[HSE06 on r2SCAN geometries] GaN in P63mc, O interstitial at the a+c mixed threading dislocation core, Burgers vector 1/3⟨11-23⟩, line along [0001], glide plane (1-100), lowest core structure found, one defect per 10.4 Å of line (remark: the same calculation in r2SCAN missed its lab check in Si; the core shifts or is rebuilt, so it depends on the defects' spacing; may not be converged with the cell's size): defect–dislocation binding energy at midgap E_F, q = +1 at the core and q = 0 in the bulk, positive for attraction = 4.31 eV, segregation energy to the dislocation for charge state -2, sign chosen so that positive means attraction = 5.01 eV
[dielectric-dependent r2SCAN hybrid on r2SCAN geometries] Si in Fd-3m, Zn on Si's site at the Frank partial of interstitial type, Burgers vector 1/3⟨111⟩, line along ⟨110⟩, fault plane (111), core structure: 5/7 ring, with every atom fourfold, one defect per 15.4 Å of line (remark: the same calculation in r2SCAN missed its lab check): defect–dislocation binding energy at midgap E_F, q = 0 at the core and q = -1 in the bulk, positive for attraction = 1.97 eV
[dielectric-dependent r2SCAN hybrid on r2SCAN geometries] ZnO in P63mc, copper interstitial at an a-type edge dislocation threading along [0001], Burgers vector 1/3⟨11-20⟩, line along [0001], glide plane (1-100), core structure: 8 ring, one defect per 10.4 Å of line (remark: the same calculation in r2SCAN missed its lab check in Si): segregation energy to the dislocation for charge state +1, sign chosen so that positive means attraction = 1.95 eV
[dielectric-dependent r2SCAN hybrid on r2SCAN geometries] SiC in F-43m, C-site N at the 90° Si-core Shockley partial, Burgers vector 1/6⟨112⟩, line along ⟨110⟩, glide plane (111), core structure: glide set, with the double-period reconstruction, one defect per 12.3 Å of line (remark: the same calculation in r2SCAN missed its lab check in Si): segregation energy to the dislocation for charge state +1, sign chosen so that positive means attraction = 0.38 eV
[dielectric-dependent r2SCAN hybrid on r2SCAN geometries] GaAs in F-43m, interstitial Cu at the As core of the perfect 60° dislocation, Burgers vector 1/2⟨110⟩, line along ⟨110⟩, glide plane (111), core structure: glide set, with a 5/7 ring and a single period, one defect per 16.0 Å of line (remark: the same calculation in r2SCAN missed its lab check in Si; includes the potential of a charged line, which depends on the cell): segregation energy to the dislocation for charge state +1, sign chosen so that positive means attraction = 1.32 eV
[PBEsol] Ta in Im-3m, vanadium replacing tantalum at the pure edge (1/2)⟨111⟩ dislocation, Burgers vector 1/2⟨111⟩, line along ⟨112⟩, glide plane (110), one defect per 8.0 Å of line (remark: the same calculation in r2SCAN missed its lab check): dislocation binding energy E_b (E_b > 0 means attraction) = 0.53 eV
[r2SCAN] Ge in Fd-3m, substitutional S on the Ge site at the 90° Shockley partial dislocation, Burgers vector 1/6⟨112⟩, line along ⟨110⟩, glide plane (111), core structure: glide set, with the double-period reconstruction, one defect per 16.1 Å of line (remark: this method missed its lab check in Si): defect–dislocation interaction energy, attraction counted as positive, Fermi energy 0.02 eV above the valence band edge = 1.19 eV, defect–dislocation interaction energy, attraction counted as positive, Fermi energy 0.24 eV above the valence band edge = 1.48 eV
[HSE06 on r2SCAN geometries] GaP in F-43m, interstitial Cu at the Ga core of the Lomer edge dislocation, Burgers vector 1/2⟨110⟩, line along ⟨110⟩, glide plane (001), core structure: 5/7 ring, one defect per 15.4 Å of line (remark: the same calculation in r2SCAN missed its lab check in Si; may be much too strong, as the cell's other dislocations add to the shear; includes the potential of a charged line, which depends on the cell; the crystal between the cell's cores is strongly sheared): defect–dislocation interaction energy, attraction counted as positive, Fermi energy 0.5 eV above the valence band edge = 1.00 eV, defect–dislocation interaction energy, attraction counted as positive, Fermi energy 1.59 eV above the valence band edge = 1.00 eV
[HSE06 on r2SCAN geometries] InP in F-43m, Ni on In's site at the In core of the 90° Shockley partial, Burgers vector 1/6⟨112⟩, line along ⟨110⟩, glide plane (111), core structure: glide set, with the double-period reconstruction, one defect per 16.7 Å of line (remark: the same calculation in r2SCAN missed its lab check in Si; includes the potential of a charged line, which depends on the cell): binding energy to the dislocation, positive if they attract, Fermi level 64% of the way up the gap, charge +2 at the core and -1 in the bulk = 0.73 eV
[dielectric-dependent r2SCAN hybrid on r2SCAN geometries] AlN in P63mc, Cr on Al's site at the threading mixed (a+c) dislocation, Burgers vector 1/3⟨11-23⟩, line along [0001], glide plane (1-100), lowest core structure found, one defect per 10.0 Å of line (remark: the same calculation in r2SCAN missed its lab check in Si; may not be converged with the cell's size): segregation energy to the dislocation for charge state 0, sign chosen so that positive means attraction = 1.64 eV
[dielectric-dependent r2SCAN hybrid on r2SCAN geometries] C in Fd-3m, helium interstitial at the 30° Shockley partial, Burgers vector 1/6⟨112⟩, line along ⟨110⟩, glide plane (111), core structure: glide set, with its core atoms paired along the line, one defect per 10.1 Å of line (remark: the same calculation in r2SCAN missed its lab check in Si): segregation energy to the dislocation for charge state 0, sign chosen so that positive means attraction = 3.49 eV
[RPBE on PBEsol geometries] Al in Fm-3m, sulfur replacing aluminum at the 60-degree (1/2)⟨110⟩ dislocation, Burgers vector 1/2⟨110⟩, line along ⟨110⟩, glide plane (111), one defect per 8.5 Å of line (remark: the same calculation in r2SCAN missed its lab check): dislocation binding energy E_b (E_b > 0 means attraction) = 0.71 eV
[PBEsol] Pd in Fm-3m, Pd-site In impurity at the edge dislocation (b = 1/2⟨110⟩), Burgers vector 1/2⟨110⟩, line along ⟨112⟩, glide plane (111), one defect per 9.5 Å of line (remark: the same calculation in r2SCAN missed its lab check in other metals): dislocation binding energy E_b (E_b > 0 means attraction) = 0.19 eV
[r2SCAN] BAs in F-43m, Au on B's site at the B core of the 90° Shockley partial, Burgers vector 1/6⟨112⟩, line along ⟨110⟩, glide plane (111), core structure: glide set, with the double-period reconstruction, one defect per 13.5 Å of line (remark: this method missed its lab check in Si; the clean dislocation would itself be charged): defect–dislocation binding energy at midgap E_F, q = 0 at the core and q = -1 in the bulk, positive for attraction = 2.04 eV
[RPBE on PBEsol geometries] Au in Fm-3m, tantalum replacing gold at the 60-degree (1/2)⟨110⟩ dislocation, Burgers vector 1/2⟨110⟩, line along ⟨110⟩, glide plane (111), one defect per 8.7 Å of line (remark: the same calculation in r2SCAN missed its lab check in other metals; only the best place tried, as it's hardly bound or is repelled): dislocation binding energy E_b (E_b > 0 means attraction) = -0.05 eV
[HSE06 on r2SCAN geometries] AlAs in F-43m, B_Al at the Al core of the 30° Shockley partial dislocation, Burgers vector 1/6⟨112⟩, line along ⟨110⟩, glide plane (111), core structure: glide set, with its core atoms paired along the line, one defect per 16.1 Å of line (remark: the same calculation in r2SCAN missed its lab check in Si): defect–dislocation interaction energy, attraction counted as positive, Fermi energy 0.86 eV above the valence band edge = 0.69 eV, defect–dislocation interaction energy, attraction counted as positive, Fermi energy 1.83 eV above the valence band edge = 0.69 eV
[HSE06 on r2SCAN geometries] AlSb in F-43m, O_Sb at the Sb core of the 30° Shockley partial dislocation, Burgers vector 1/6⟨112⟩, line along ⟨110⟩, glide plane (111), core structure: glide set, with its core atoms paired along the line, one defect per 17.5 Å of line (remark: the same calculation in r2SCAN missed its lab check in Si; includes the potential of a charged line, which depends on the cell): defect–dislocation interaction energy, attraction counted as positive, Fermi energy 0.14 eV above the valence band edge = 0.74 eV, defect–dislocation interaction energy, attraction counted as positive, Fermi energy 1.01 eV above the valence band edge = 1.94 eV
[dielectric-dependent r2SCAN hybrid on r2SCAN geometries] GaSb in F-43m, zinc interstitial at the Ga-core 90-degree Shockley partial, Burgers vector 1/6⟨112⟩, line along ⟨110⟩, glide plane (111), core structure: glide set, with the double-period reconstruction, one defect per 17.3 Å of line (remark: the same calculation in r2SCAN missed its lab check in Si; an electronic state is unsure): segregation energy to the dislocation for charge state 0, sign chosen so that positive means attraction = 0.74 eV
[PBEsol] Ir in Fm-3m, Os on Ir's site at the 1/2⟨110⟩ 60° dislocation, Burgers vector 1/2⟨110⟩, line along ⟨110⟩, glide plane (111), one defect per 8.1 Å of line (remark: the same calculation in r2SCAN missed its lab check in other metals): dislocation binding energy E_b (E_b > 0 means attraction) = 0.05 eV